Calculations on neutral antisite Se on the As sublattice in Ba4AsSe2 (#11) (28-atom cell) with DFT-PBEsol yield a density of states within about 0.4 eV of the Fermi energy of 0.592 states/eV per atom.
Calculations on Sn substituting for Al (next to 5 Al, 4 Ni, 4 Ru and 1 Ti) in TiRu2NiAl2 (P4mm) (1 in 8) with DFT-PBEsol yield a substitutional energy of 1.01 eV.
With DFT-PBEsol, we obtain for Cu2SnS2Se (Cmc21) a ΔHf of -0.33 eV atom⁻¹.
Calculations on neutral antisite Te on the Zn sublattice (next to 2 Se and 2 Te) in Zn4SSeTe2 (#25) (32-atom cell, from the pure elements) with MACE-MPA-0+D3(BJ) (machine-learned potential) yield an E_form of 2.54 eV.